Computed values

| Formula | System | Functional | Remark | Result |
|---|---|---|---|---|
| ordered In<sub>0.5</sub>Ga<sub>0.5</sub>Se | 2D form | PET-OMAD-S (machine-learned potential) | - | mean in-plane Young's modulus of the sheet 52.92 N/m |
| GeBi<sub>2</sub>Te<sub>4</sub> | 2D form | DFT (r2SCAN) | - | mean in-plane Young's modulus of the sheet 85.94 N/m |
| GeSc2SeTe3 | sheet | DFT-PBEsol | - | mean in-plane Young's modulus of the sheet 83.30 N/m |
| Ga2TeSe | sheet | DFT (r2SCAN) | - | mean in-plane Young's modulus of the sheet 68.00 N/m |
| tungsten disulfide (WS<sub>2</sub>) | 2D form | DFT-PBEsol | - | mean in-plane Young's modulus of the sheet 152.1 N/m |
| HfTiSe4 | sheet | DFT-PBEsol | - | mean in-plane Young's modulus of the sheet 67.64 N/m |
| InBCO | 2D form | DFT-PBEsol | - | mean in-plane Young's modulus of the sheet 180.9 N/m |
| MoSSe | 2D form | PET-OMat-S (machine-learned potential) | - | mean in-plane Young's modulus of the sheet 104.9 N/m |
| tungsten ditelluride (WTe<sub>2</sub>) | 2D form | DFT-PBE | - | mean in-plane Young's modulus of the sheet 86.03 N/m |
| CoCl2 | sheet | DFT-PBEsol | - | mean in-plane Young's modulus of the sheet 16.35 N/m; largest spin moment on one atom 2.430 μB |
| molybdenum ditelluride (MoTe<sub>2</sub>) | 2D form | DFT-PBEsol | - | mean in-plane Young's modulus of the sheet 87.72 N/m |
| In<sub>2</sub>Bi<sub>2</sub>SeTe<sub>5</sub> | 2D form | DFT-PBEsol | - | mean in-plane Young's modulus of the sheet 48.98 N/m |
| boron nitride (BN) | 2D form | PET-OMat-S+D3(BJ) (machine-learned potential) | - | mean in-plane Young's modulus of the sheet 272.5 N/m |
| GeSb2Te4 | sheet | DFT-PBEsol | - | mean in-plane Young's modulus of the sheet 88.91 N/m |
| gallium(II) sulfide (GaS) | 2D form | PBE+D3 | - | mean in-plane Young's modulus of the sheet 78.00 N/m |
| SnCl2 | sheet | DFT-PBE | - | mean in-plane Young's modulus of the sheet 16.18 N/m |
| BP | sheet | GFN1-xTB (tight binding) | - | mean in-plane Young's modulus of the sheet 124.7 N/m |
| gallium nitride (GaN) | 2D form | MS2 | - | mean in-plane Young's modulus of the sheet 120.2 N/m |
| platinum diselenide (PtSe<sub>2</sub>) | 2D form | PET-OMat-S (machine-learned potential) | - | mean in-plane Young's modulus of the sheet 54.98 N/m |
| zirconium diselenide (ZrSe<sub>2</sub>) | 2D form | DFT-PBE | - | mean in-plane Young's modulus of the sheet 61.57 N/m |
| Sn2SSe | sheet | DFT-PBEsol | - | mean in-plane Young's modulus of the sheet 37.74 N/m |
| ZrTiP2Cl2 | sheet | DFT-PBEsol | - | mean in-plane Young's modulus of the sheet 60.40 N/m |
| hafnium diselenide (HfSe<sub>2</sub>) | 2D form | DFT-PBEsol | - | mean in-plane Young's modulus of the sheet 70.04 N/m |
| AuI | sheet | DFT (r2SCAN) | doubtful: it relaxed to a cell whose proportions differ from the given one's by over 8% | mean in-plane Young's modulus of the sheet 9.18 N/m |
| ZrSeTe | 2D form | DFT (r2SCAN) | - | mean in-plane Young's modulus of the sheet 61.39 N/m |
| gallium telluride (GaTe) | 2D form | PET-OMAD-S (machine-learned potential) | - | mean in-plane Young's modulus of the sheet 54.58 N/m |
| cadmium bromide (CdBr<sub>2</sub>) | 2D form | DFT-PBEsol | - | mean in-plane Young's modulus of the sheet 25.29 N/m |
| lead chloride (PbCl<sub>2</sub>) | 2D form | revPBE | - | mean in-plane Young's modulus of the sheet 16.79 N/m |
| ScSnSbSe<sub>4</sub> | 2D form | PET-OMAD-S (machine-learned potential) | - | mean in-plane Young's modulus of the sheet 70.64 N/m |
| indium monosulfide (InS) | 2D form | DFT-PBE | - | mean in-plane Young's modulus of the sheet 53.19 N/m |
| ordered In<sub>0.5</sub>Ga<sub>0.5</sub>S | 2D form | PET-OMat-S (machine-learned potential) | - | mean in-plane Young's modulus of the sheet 58.15 N/m |
| molybdenum diselenide (MoSe<sub>2</sub>) | 2D form | DFT-PBEsol | - | mean in-plane Young's modulus of the sheet 113.5 N/m |